Simulation summary

At the DFT (PBEsol) level, TaPt3 (Pmmn) (r2SCAN structure, axes a < c < b) shows a Sharvin conductance per unit area through the (111) plane of 0.482 ×10¹⁵ S/m².
According to r2SCAN meta-GGA, breithauptite (NiSb) (remark: not checked against measurements) has a Sharvin conductance per unit area through the (0001) plane of 0.786 ×10¹⁵ S/m², a Sharvin conductance per unit area through the (10-10) plane of 0.757 ×10¹⁵ S/m², a Sharvin conductance per unit area through the (11-20) plane of 0.760 ×10¹⁵ S/m², a Sharvin conductance per unit area through the (10-11) plane of 0.736 ×10¹⁵ S/m² and an average Sharvin conductance per unit area over all plane orientations of 0.743 ×10¹⁵ S/m².
At the DFT (PBEsol) level, Ni2Si (Pnma) (crystal structure from r2SCAN, cell edges b, a, c in order of increasing length) shows a Sharvin conductance per unit area through the (001) plane of 0.608 ×10¹⁵ S/m², a Sharvin conductance per unit area through the (100) plane of 0.681 ×10¹⁵ S/m², a Sharvin conductance per unit area through the (010) plane of 0.651 ×10¹⁵ S/m², a Sharvin conductance per unit area through the (110) plane of 0.677 ×10¹⁵ S/m², a Sharvin conductance per unit area through the (101) plane of 0.676 ×10¹⁵ S/m² and a Sharvin conductance per unit area through the (011) plane of 0.645 ×10¹⁵ S/m².
According to LAK, Ba2BiSb2 (Immm) (crystal structure from r²SCAN, cell edges a, b, c in order of increasing length) (remark: without dispersion, so weakly bound layers or chains may lie too far apart) has a Sharvin conductance per unit area through the (001) plane of 0.0597 ×10¹⁵ S/m², a Sharvin conductance per unit area through the (100) plane of 0.212 ×10¹⁵ S/m², a Sharvin conductance per unit area through the (010) plane of 0.442 ×10¹⁵ S/m², a Sharvin conductance per unit area through the (110) plane of 0.306 ×10¹⁵ S/m², a Sharvin conductance per unit area through the (101) plane of 0.195 ×10¹⁵ S/m² and a Sharvin conductance per unit area through the (011) plane of 0.356 ×10¹⁵ S/m².